Q: What does WC give for the (100) surface of Pd5Cu2 (C2/m) (16.4 Å film)?
A: The density of states within about 0.2 eV of the Fermi level is 1.308 states/eV per atom.

Q: What does DFT (PBE) give for a (100) slab of NbMo₅ (~8 Å slab cut parallel to {111} of the cubic parent structure, with Re occupying the outermost Mo sites) (remark: doubtful: the average over energy may be far from the value at the Fermi level itself, and can even change the other way)?
A: The density of states within about 0.2 eV of the Fermi level is 0.816 states/eV per atom.

Task: estimate the DFT (PBEsol) result for the (11-20) surface of TaWMoP3 (P3m1) (9.7 Å film).
Answer: density of states within about 0.2 eV of the Fermi level 0.674 states/eV per atom

Task: estimate the DFT (PBEsol) result for La₃Y(0001) (No. 194) (12.0 Å thin film).
Answer: density of states within about 0.2 eV of the Fermi level 2.083 states/eV per atom

Q: What does DFT (PBEsol) give for Ca2Au2Pb (P4/mbm) (remark: doubtful)?
A: The density of states within about 0.2 eV of the Fermi level is 0.397 states/eV per atom.

Task: estimate the rev-vdW-DF2 result for CeIr₂P₂ (No. 129).
Answer: density of states within about 0.2 eV of the Fermi level 0.856 states/eV per atom

Task: estimate the RPBE result for CoFe (No. 65).
Answer: density of states within about 0.2 eV of the Fermi level 0.790 states/eV per atom, mean Fermi velocity 3.895 10⁵ m/s, spin polarisation near the Fermi level -63.19 % and largest spin moment on one atom 2.628 μB
In the lab, CoFe (ordered CsCl type, Pm-3m) shows an ordered moment of 3.05 μB (for Fe, approximate).

Task: estimate the r2SCAN meta-GGA result for EuCd2As2 (P-3m1) (remark: doubtful).
Answer: density of states within about 0.2 eV of the Fermi level 0.093 states/eV per atom and spin polarisation near the Fermi level 79.88 %

Q: What does DFT (PBE) give for the (010) surface of Ni2GeSi (Pmc21) (5.6 Å film)?
A: The density of states within about 0.2 eV of the Fermi level is 0.651 states/eV per atom.

Task: estimate the SCC-DFTB (tight binding) result for β-tin Si(110) (11.8 Å thin film).
Answer: density of states within about 0.2 eV of the Fermi level 0.416 states/eV per atom

Task: estimate the DFT (PBE) result for a (0001) slab of CrSn₂ (approximately 10 Å thick, with W on the outermost Cr sites).
Answer: density of states within about 0.2 eV of the Fermi level 0.696 states/eV per atom, spin polarisation near the Fermi level -0.96 % and largest spin moment on one atom 2.701 μB

Q: What does DFT (PBEsol) give for the (010) surface of ZrTiSi2 (Pmn21) (6.7 Å film)?
A: The density of states within about 0.2 eV of the Fermi level is 0.561 states/eV per atom.